Q: What does ωB97X-D3(BJ) give for gaseous PhCF3⁺ (doublet, cation of: trifluoromethylbenzene)?
A: The lowest Hirshfeld spin population on one C atom that bears no H is 0.00, the highest Hirshfeld spin population on one C atom that bears no H is 0.04, the lowest CH group spin population (Hirshfeld) is 0.04 and the highest Hirshfeld spin density on any one CH group is 0.37.

Q: What does a collision-limit estimate on ωB97M-V//PBE0-D3(BJ) give for the gas-phase reaction TiCl3(Me-amd) → TiCl2(Me-amd) + Cl (Me-amd: N,N'-dimethylacetamidinato) (remark: not checked against measurements)?
A: The log₁₀ of the upper-bound high-pressure-limit rate coefficient in s⁻¹ at 200 °C is -17.1, the log₁₀ of the upper-bound high-pressure-limit rate coefficient in s⁻¹ at 300 °C is -11.3 and the log₁₀ of the upper-bound high-pressure-limit rate coefficient in s⁻¹ at 400 °C is -7.1.

Task: estimate the rev-vdW-DF2 result for MoOBr4(ads) → MoOBr3(ads) + Br(ads) on the Mo(321) surface.
Answer: d(Mo–Br) at the transition state for the bond being cleaved 3.46 angstrom, modulus of the imaginary harmonic frequency of the transition structure on a rigid slab 29 cm-1, total net Bader charge of the adsorbed species in the TS geometry -1.95 e and ΔZPE‡ (forward) 0.00 eV

Q: What does scalar-relativistic ωB97M-V give for a two-atom system of uncharged N and Rh in free space (energies in the center-of-mass system, classical scattering by the repulsive branch of the lowest state identified) (remark: not checked against measurements)?
A: The σMT(E = 100 eV) is 2.36 Å², the σMT(E = 300 eV) is 1.49 Å², the σMT(E = 1000 eV) is 0.761 Å² and the σMT(E = 3000 eV) is 0.341 Å².